First-principles data

[DFT (PBEsol)] BaCaRuAlO₆ (No. 216) (remark: not the ground state): density of states within about 0.2 eV of the Fermi energy = 0.302 states/eV per atom, spin polarization P close to the Fermi level = 17.08 %, Hill shear modulus = 101.2 GPa, Young's modulus (Voigt–Reuss–Hill average) = 254.8 GPa, C11 = 292.1 GPa, C12 = 117.6 GPa
[DFT (PBEsol)] MnCuGa₂ (No. 123): density of states within about 0.2 eV of the Fermi energy = 0.399 states/eV per atom, Fermi-surface average of vF = 4.827 10⁵ m/s, spin polarization P close to the Fermi level = 18.68 %, Hill shear modulus = 51.45 GPa, Young's modulus (Voigt–Reuss–Hill average) = 136.9 GPa, C11 = 229.9 GPa
[vdW-DF-cx] RhPt₃ (No. 221), (001) plane strained biaxially by +2.4%: density of states within about 0.2 eV of the Fermi energy = 1.828 states/eV per atom, Fermi-surface average of vF = 3.336 10⁵ m/s, strain energy = 14.71 meV/atom, average of the two in-plane principal stresses (tension taken as positive) = 6.294 GPa
[optB86b-vdW] Mo₃PtB₄ (No. 47): density of states within about 0.2 eV of the Fermi energy = 0.485 states/eV per atom
[BLYP] YAgSn (No. 186), (0001) plane strained biaxially by +2.4%: density of states within about 0.2 eV of the Fermi energy = 0.171 states/eV per atom
[DFT-LDA] Hf₂W₂N₃ (No. 44), (010) plane strained biaxially by -3%: density of states within about 0.2 eV of the Fermi energy = 0.439 states/eV per atom
[DFT (PBEsol)] Sc₂NiInO₆ (No. 146): density of states within about 0.2 eV of the Fermi energy = 0.355 states/eV per atom, spin polarization P close to the Fermi level = 99.96 %, largest single-site spin moment (m_max) = 0.733 μB
[DFT (PBEsol)] Nb₇Pt (No. 139), lattice parameters set to V₇Pt values: density of states within about 0.2 eV of the Fermi energy = 0.647 states/eV per atom